First-principles data

## D019 MgCd3 (space group P63/mmc, hexagonal), r2SCAN-relaxed structure
r2SCAN + Boltzmann transport with a constant relaxation time results
remark: this method missed its lab check on Hall coefficients for a constant mean free path
low-field Hall coefficient R_0 for H ∥ a at T = 295 K: 1.71 ×10⁻¹⁰ m³/C
ordinary part of the weak-field Hall coefficient at 295 K for H//c (R_H < 0 if electron-like): 0.582 ×10⁻¹⁰ m³/C
low-field ordinary Hall constant at 295 K, averaged over field directions (positive if hole-like): 1.33 ×10⁻¹⁰ m³/C

## carbon-doped oxide (SiCOH) with one CH3 per Si (amorphous Si22C22O33H66 model), reaction Si-O + H2O → Si-OH + H-O of one molecule with one Si-O bond, in the activated complex formed at one typical bond 1.63 Å long, with 3 O and 1 C around the attacked silicon and 2 Si around the outgoing oxygen at 148° to the bond
r2SCAN+rVV10 results
remark: the glass is a bond-switching model
Si···O separation of the attacked centre and the leaving atom: 1.93 angstrom
separation between the Si under attack and the incoming molecule's O: 1.84 angstrom
distance of the transferred hydrogen atom from the molecule's oxygen atom: 1.43 angstrom
distance d(O–H) between the leaving and transferred atoms: 1.06 angstrom